Formula & System & Method & Remark & Result \\
\hline
amorphous HfO2 surface with an OH density of 6.7 nm⁻² & (cyclopentadienyl)tris(dimethylamido)hafnium adsorbed on a full inhibitor layer of 1,2,4-triazole (bound by triazole + OH* → C2H2N3* + H2O; 4.2 per nm²), less one molecule per cell,, 1.19 nm² surface unit cell & transition-state theory on HSE06-D3(BJ)//r2SCAN+rVV10 & not checked against measurements; one patch of a glass that a learned potential made; with estimated vibrations & Arrhenius activation energy Ea,des for desorption of the intact molecule, T = 250 °C 1.02 eV; log10 of the rate constant for non-dissociative desorption in s⁻¹ at 150 °C 7.0; log10 of the rate constant for non-dissociative desorption in s⁻¹ at 250 °C 9.3; log10 of the rate constant for non-dissociative desorption in s⁻¹ at 350 °C 10.9 \\
amorphous SiO2 surface with an OH density of 4.1 nm⁻² & (1,3-cyclohexadiene)(methylcyclopentadienyl)iridium adsorbed, 1.45 nm² surface unit cell & transition-state theory on HSE06-D3(BJ)//r2SCAN+rVV10 & not checked against measurements; one patch of a glass that a learned potential made; the slab has a lower form & Arrhenius activation energy Ea,des for desorption of the intact molecule, T = 250 °C 1.06 eV; log10 of the rate constant for non-dissociative desorption in s⁻¹ at 150 °C 5.3; log10 of the rate constant for non-dissociative desorption in s⁻¹ at 250 °C 7.7; log10 of the rate constant for non-dissociative desorption in s⁻¹ at 350 °C 9.3; log10 of the rate constant for non-dissociative desorption in s⁻¹ at 450 °C 10.5 \\